Computed values

a free-standing (001) film of 8 cation layers cut from non-polar orthorhombic (Pbcn) HfO2, indexed on a 4.9 × 5.7 × 5.2 Å cell, bare; r2SCAN+rVV10 (remark: not checked against measurements); average bond length in cation layer 1 from the surface (averaged over both surfaces): 2.020 Å; average bond length in cation layer 2 from the surface (averaged over both surfaces): 2.077 Å; average bond length in cation layer 3 from the surface (averaged over both surfaces): 2.083 Å; average bond length in cation layer 4 from the surface (averaged over both surfaces): 2.081 Å
slab model of the monoclinic ZrO$_{2}$ (011) surface (P21/c, free-standing, 16 cation layers), no adsorbates; r2SCAN+rVV10 (remark: not checked against measurements); average bond length in cation layer 1 from the surface (averaged over both surfaces): 2.078 Å; average bond length in cation layer 2 from the surface (averaged over both surfaces): 2.138 Å; average bond length in cation layer 3 from the surface (averaged over both surfaces): 2.141 Å; average bond length in cation layer 4 from the surface (averaged over both surfaces): 2.145 Å; average bond length in cation layer 5 from the surface (averaged over both surfaces): 2.143 Å; average bond length in cation layer 6 from the surface (averaged over both surfaces): 2.143 Å
slab model of the monoclinic Hf$_{0.5}$Zr$_{0.5}$O$_{2}$ (010) surface (P21/c, free-standing, 8 cation layers), clean surfaces, Hf and Zr occupying alternate lattice planes; r2SCAN+rVV10 (remark: not checked against measurements); mean bond length in cation plane 1 from the higher-E$_{vac}$ surface: 2.083 Å; mean bond length in cation plane 2 from the higher-E$_{vac}$ surface: 2.136 Å; mean bond length in cation plane 3 from the higher-E$_{vac}$ surface: 2.131 Å; mean bond length in cation plane 4 from the higher-E$_{vac}$ surface: 2.132 Å; mean bond length in cation plane 5 from the higher-E$_{vac}$ surface: 2.132 Å; mean bond length in cation plane 6 from the higher-E$_{vac}$ surface: 2.130 Å